DFT results

Crystal & Space group & Theory & Remark & Final-state energy E$_{FS}$ for H$_{2}$O dissociation (adjacent fragments, RPBE) [eV] \\
\hline
(110)-oriented LiNiRuSi surface & F$\bar{4}$3m & RPBE & on (110), O next to Li and Ni, H to Ru & -0.96 \\